Sc5SeS4 [R-3m] by r²SCAN → unscreened intraband plasma energy 4.92 eV, minimum unscreened ħω_p over polarizations 4.02 eV, position of the lowest plasmon resonance 2.77 eV, transparency window width above the plasmon energy 0.52 eV, negative of the ratio of the real to the imaginary part of the permittivity at 633 nm 2.0, solar energy absorption of an opaque layer 30 %
CsPuSeS [No. 160] by r2SCAN+rVV10 shifted to the HSE06 gap → ordinary-ray index of refraction at a wavelength of 589 nm 2.56, n (E ∥ c, λ = 589 nm) 2.21
Li3Tl3CaI8 [No. 166] by r2SCAN+rVV10 → energy above the hull (EAH) 29 meV atom⁻¹, atomization energy per atom 2.90 eV per atom, mass density 5.22 g/cc, formation enthalpy with spin-orbit coupling -1.139 eV per atom
Rb3PaSe8 [No. 121] by r2SCAN+rVV10 → cell volume per atom 32.9 Å³ per atom